First-principles data

PBEsol on HSE06 geometries run on diamond cubic Si, interstitial O atom neighboring a substitutional Pt atom, charge +1, spin 1/2, about Cs symmetry, nucleus: Si with 1 Pt at 2.33 Å and 3 Si at 2.35 to 2.37 Å, 2.33 Å from the atom with the most spin (remark: probably depends on the cell's size; the isotropic part lacks core polarization) finished: Si-29 contact hyperfine constant = -14.3 MHz, axial component b of the ²⁹Si hyperfine tensor (A∥ = a + 2b) = -10.5 MHz